InGa₂Sb₃ (Cmc2₁); AK13; hole mass (harmonic mean over directions): 0.076 m_e
orthorhombic SnS (Pnma); r²SCAN; calculated smallest direct gap: 1.480 eV [lab value: smallest direct gap = 1.3 eV (orthorhombic, bulk)]
Ba₄CuPdO₆ (C2/m); PBEsol+DMFT; calculated band gap: 1.11 eV
AlWN₃ (Ama2); evGW0@PBEsol; calculated band gap: 2.80 eV